1. AgCu2SbTe4 (I-42m): DFT (LDA) density of states within about 0.2 eV of the Fermi level 0.266 states/eV per atom